DFT results

Q: What does r2SCAN give for EuB8O11(OH)4 (P21)?
A: The magnetic moment on the europium atom is 6.81 μ_B.